{"formula": "SiO2(101) (α-cristobalite, 4.9 single silanols/nm²)", "case": "band of the Si-O stretch of OH bonded to Si (mixed with the bend of OH bonded to Si; motion of the slab's own bonds; 4 modes per cell) at the reacting site before the step O-H* + Hf(NEtMe)4 → O-Hf(NEtMe)3* + HNEtMe, 1.6 nm² surface cell", "xc": "DFT (PBEsol)", "remark": "such values missed their lab check in r2SCAN+rVV10", "ω_harm (intensity-weighted mean) [cm⁻¹]": 905}
{"formula": "H-covered Si(110)", "case": "band of the bend of GeH bonded to three Si (2 modes per cell) at the reacting site before the step H* + H* → H2(g) (at two bonded surface atoms (Si-H and Ge-H)), 1.3 nm² cell", "xc": "r2SCAN+rVV10", "ω_harm (intensity-weighted mean) [cm⁻¹]": 581, "ν̃_harm with H replaced by ²H [cm⁻¹]": 417}